Calculated properties

Task: estimate the r2SCAN+D4 result for Cd<sub>2</sub>ZnBeS<sub>4</sub> (P-42m, #111).
Answer: hole mass (harmonic mean over directions) 0.479 m_e and highest zone-centre vibration of the computed cell 472.3 cm⁻¹

Q: What does r²SCAN give for Ca<sub>4</sub>AsPO (I4mm, #107) (remark: doubtful: two programs disagree under PBEsol)?
A: The hole mass (harmonic mean over directions) is 0.423 m_e.

Q: What does TASK give for ThLi<sub>2</sub>GeSe<sub>2</sub>S<sub>2</sub> (P2/m, #10)?
A: The hole mass (harmonic mean over directions) is 0.371 m_e.

Q: What does GGA-PBEsol give for Ca<sub>2</sub>RbCsAsSb (P4mm, #99) (remark: doubtful)?
A: The hole mass (harmonic mean over directions) is 0.857 m_e.